Task: estimate the r²SCAN-D4//ωB97X-D3(BJ) result for the ligand-exchange pathway from NbF₅ + Al(CH₃)₂Cl to NbClF₄ + Al(CH₃)₂F in the gas phase (remark: not checked against measurements).
Answer: enthalpy of reaction at 298 K 5.6 kJ mol⁻¹

Q: What does ωB97M(2)//PBE0-D3(BJ) give for the gas-phase reaction NO → N + O (remark: not checked against measurements)?
A: The reaction enthalpy at 298 K is 625.5 kJ mol⁻¹.

Q: What does r²SCAN-D4//ωB97X-D3(BJ) give for the gas-phase formation of MoO₂ClI and HI from MoO₂I₂ and HCl by protonolysis (remark: the same calculation in ωB97M-V missed its lab check on transition metals' reaction enthalpies)?
A: The enthalpy of reaction at 298 K is -1.0 kJ mol⁻¹.

Task: estimate the PBE0-D3(BJ) result for the gas-phase reaction BF3 → BF2 + F (remark: not checked against measurements).
Answer: reaction enthalpy at 298 K 691.0 kJ mol⁻¹ and entropy of reaction at 298 K and 1 bar 151 J/(mol K)

Q: What does ωB97M-V//PBE0-D3(BJ) give for the gas-phase reaction CH3NHCN → CH3 + NHCN?
A: The reaction enthalpy at 298 K is 319.6 kJ mol⁻¹.

Task: estimate the ωB97M(2)//PBE0-D3(BJ) result for the gas-phase reaction In(dmap) + H2O → In(OH) + Hdmap (dmap: 1-dimethylamino-2-propoxo) (remark: not checked against measurements).
Answer: reaction enthalpy at 298 K 37.4 kJ mol⁻¹

Task: estimate the ωB97M(2)//PBE0-D3(BJ) result for the gas-phase reaction Zr(NMe2)4 + HF → ZrF(NMe2)3 + HNMe2 (remark: not checked against measurements).
Answer: reaction enthalpy at 298 K -120.1 kJ mol⁻¹

Task: estimate the r²SCAN-D4//PBE0-D3(BJ) result for the gas-phase reaction Al(N(CH3)2)3 → AlH(N(CH3)2)2 + CH3NCH2 (remark: not checked against measurements).
Answer: reaction enthalpy at 298 K 172.1 kJ mol⁻¹

Task: estimate the RPBE//PBE0-D3(BJ) result for the gas-phase reaction Al(CH3CH(CH2)CH3)Br2 → Al(CH3)Br2 + CH3CHCH2 (remark: not checked against measurements).
Answer: reaction enthalpy at 298 K 40.4 kJ mol⁻¹

Q: What does optB88-vdW//PBE0-D3(BJ) give for the gas-phase reaction Rh(EtCp)(cod) → Rh(EtCp) + cod (cod: 1,5-cyclooctadiene) (remark: not checked against measurements)?
A: The reaction enthalpy at 298 K is 377.4 kJ mol⁻¹.

Q: What does CCSD(T)//PBE0-D3(BJ) give for the gas-phase reaction CoCp(CO)2 + H2 → CoH(CO)2 + CpH (remark: not checked against measurements; a ground state's spin is unsure; a large T1 diagnostic)?
A: The reaction enthalpy at 298 K is 284.6 kJ mol⁻¹.

Task: estimate the PW6B95-D3(BJ)//ωB97X-D3(BJ) result for the gas-phase reaction MoCl5 + cyclo[OSiH2OSiH2OSiH2] → Mo(OSiH2OSiH2OSiH2Cl)Cl4 (second reactant: a molecular model of a siloxane ring of three Si; surface modeled: silica) (remark: not checked against measurements; the new group bends back onto the metal, which a surface may not allow; the bond is only partly broken in the product).
Answer: enthalpy of reaction at 298 K -51.0 kJ mol⁻¹

Q: What does ωB97M-V//ωB97X-D3(BJ) give for the gas-phase reaction Al(CH3CH(CH3)O)(CH3)2 + cyclo[NHSiH2NHSiH2] → Al(NHSiH2NHSiH2CH3)(CH3CH(CH3)O)(CH3) (second reactant: a molecular model of a silazane ring of two Si; surface modeled: silicon nitride) (remark: not checked against measurements; the new group bends back onto the metal, which a surface may not allow; a structure keeps a stray imaginary mode)?
A: The enthalpy of reaction at 298 K is -164.2 kJ mol⁻¹, the ΔGr at 1 bar and 100 °C is -88.0 kJ mol⁻¹, the ΔGr at 1 bar and 200 °C is -67.7 kJ mol⁻¹, the ΔGr at 1 bar and 300 °C is -47.5 kJ mol⁻¹ and the ΔGr at 1 bar and 400 °C is -27.6 kJ mol⁻¹.

Task: estimate the PW6B95-D3(BJ)//ωB97X-D3(BJ) result for the gas-phase silylation SiH2I2 + Si2H6 → SiH3SiH2I + SiH3I (remark: not checked against measurements).
Answer: enthalpy of reaction at 298 K -2.1 kJ mol⁻¹

Q: What does r²SCAN-D4//PBE0-D3(BJ) give for the gas-phase reaction CoCp(chd) + NH3 → Co(NH2)(chd) + CpH (chd: 1,3-cyclohexadiene) (remark: not checked against measurements; a ground state's spin is unsure)?
A: The reaction enthalpy at 298 K is 206.9 kJ mol⁻¹.

Q: What does r²SCAN-D4//ωB97X-D3(BJ) give for the gas-phase oxidative addition Ru(Me-amd)2(CO) + HCl → RuH(Me-amd)2Cl(CO) (Me-amd: N,N'-dimethylacetamidinate) (remark: the same calculation in ωB97M-V missed its lab check on transition metals' reaction enthalpies; a species has a lower, rearranged form)?
A: The enthalpy of reaction at 298 K is -85.9 kJ mol⁻¹.

Task: estimate the PW6B95-D3(BJ)//ωB97X-D3(BJ) result for the ligand-exchange pathway from SiHCl₃ + SiH₃N(CH₃)₂ to SiCl₃N(CH₃)₂ + SiH₄ in the gas phase (remark: not checked against measurements).
Answer: enthalpy of reaction at 298 K -31.6 kJ mol⁻¹

Task: estimate the r²SCAN-D4//ωB97X-D3(BJ) result for the ligand-exchange pathway from Al(C₂H₅)₃ + Si₂H₆ to AlH(C₂H₅)₂ + CH₃CH₂SiH₂SiH₃ in the gas phase (remark: not checked against measurements).
Answer: enthalpy of reaction at 298 K -1.3 kJ mol⁻¹

Q: What does PBE0-D3(BJ) give for the gas-phase reaction AlH(CH3)Cl → Al(CH3)Cl + H (remark: not checked against measurements)?
A: The reaction enthalpy at 298 K is 331.2 kJ mol⁻¹ and the entropy of reaction at 298 K and 1 bar is 109 J/(mol K).

Q: What does r²SCAN-D4//ωB97X-D3(BJ) give for Ru(CO)₄ + CH₄ → RuH(CH₃)(CO)₄ (gas phase, oxidative addition) (remark: the same calculation in ωB97M-V missed its lab check on transition metals' reaction enthalpies)?
A: The enthalpy of reaction at 298 K is -20.4 kJ mol⁻¹.

Task: estimate the ωB97M-V//PBE0-D3(BJ) result for the gas-phase reaction Sb(OEt)3 → Sb(OH)(OEt)2 + C2H4 (remark: not checked against measurements).
Answer: reaction enthalpy at 298 K 54.1 kJ mol⁻¹, free energy change ΔG for the reaction at 298 K, 1 bar 6 kJ mol⁻¹, free energy change ΔG for the reaction at 500 K, 1 bar -29 kJ mol⁻¹ and free energy change ΔG for the reaction at 700 K, 1 bar -65 kJ mol⁻¹

Q: What does ωB97M-V//PBE0-D3(BJ) give for the gas-phase reaction CoCl2(tmeda) + H2 → CoHCl(tmeda) + HCl (tmeda: tetramethylethylenediamine) (remark: not checked against measurements)?
A: The reaction enthalpy at 298 K is 166.8 kJ mol⁻¹, the free energy change ΔG for the reaction at 298 K, 1 bar is 156 kJ mol⁻¹, the free energy change ΔG for the reaction at 500 K, 1 bar is 148 kJ mol⁻¹ and the free energy change ΔG for the reaction at 700 K, 1 bar is 141 kJ mol⁻¹.

Q: What does r²SCAN-D4//ωB97X-D3(BJ) give for the gas-phase reaction Ru(dmpd)2 + Si(OH)4 → Ru(OSi(OH)3)(dmpd) + Hdmpd (second reactant: a molecular model of a silanol, in a model with no Si-H; surface modeled: silica; Hdmpd: 2,4-dimethyl-1,3-pentadiene, dmpd: 2,4-dimethylpentadienyl) (remark: not checked against measurements; the new group bends back onto the metal, which a surface may not allow)?
A: The enthalpy of reaction at 298 K is 111.0 kJ mol⁻¹.

Task: estimate the rev-vdW-DF2//PBE0-D3(BJ) result for the gas-phase reaction Al(EtCp)Cl2 → AlHCl2 + cyclo[C(CHCH3)CHCHCHCH] (remark: not checked against measurements).
Answer: reaction enthalpy at 298 K 163.0 kJ mol⁻¹